* Al4SnMgO8 in No. 216: SevenNet-l3i5 (machine-learned potential) mean atomic volume 10.9 Å3/atom